DFT results

At the r2SCAN level, BaSnN2 (I-42d) shows an electron band mass of 0.32 m₀.
At the r2SCAN+D3(BJ) level, ordered Zr0.5Ti0.5Cl2Br2 (P2) (1 + 1 superlattice) (remark: doubtful) shows an electron band mass of 4.41 m₀.
According to MVS, BiSbTe2Se2 (Cm) (1 + 1 superlattice) has an electron band mass of 0.24 m₀.
At the r2SCAN level, NiPtO4 (P-3m1) (3 + 3 superlattice) shows an electron band mass of 1.25 m₀.
According to LDA (VWN), ordered Sc0.5In0.5N (Cmmm) (1 + 1 superlattice) has an electron band mass of 0.32 m₀.
According to PBEsol, MgPb2SnSe2S2 (P2_1/m) (2 + 2 superlattice) (remark: doubtful: the gap is so narrow that the bands may be inverted) has an electron band mass of 0.23 m₀.
According to LDA (VWN), CsRbAgCuTe2 (P3m1) (1 + 1 superlattice) (remark: doubtful: the gap is so narrow that the bands may be inverted) has an electron band mass of 0.05 m₀.
According to HSE06, KAlSb (C2/m) has an electron band mass of 0.32 m₀.
According to HSE06, CsLaS2 (R-3m) has an electron band mass of 0.52 m₀.
According to HSE06, MgSiAsP (P-4) (2 + 2 superlattice) has an electron band mass of 0.35 m₀.
According to HSE06, MgVIrZn (F-43m) has an electron band mass of 0.99 m₀.
According to PBEsol, BeMgCdSSe2 (Pmn2_1) (2 + 2 superlattice) has an electron band mass of 0.19 m₀.
At the GAM level, Ba2OTe (P4/nmm) shows an electron band mass of 0.41 m₀.
According to PBEsol, Ba2H2O2BrCl (P3m1) (1 + 1 superlattice) has an electron band mass of 0.39 m₀.
According to HSE06, Cd2HgSe2Te (Imm2) has an electron band mass of 0.06 m₀.
At the r2SCAN level, BSiGeAs (I2_12_12_1) (1 + 1 superlattice) (remark: doubtful: the gap is so narrow that the bands may be inverted) shows an electron band mass of 0.29 m₀.